Compound	Symmetry	Case	Method	Computed band gap [eV]
WSnO5	No. 6	+2.4% strain applied along the [100] axis	GW (G₀W₀@PBE)	2.10